DD-r2SCAN gives a substitutional Tc impurity at the Ga site in zinc-blende gallium phosphide [F-43m] (ground-state configuration in each charge state) (remark: not checked against measurements) an isotropic principal value of the elastic dipole (positive if it expands the crystal) (charge 0) of -1.3 eV.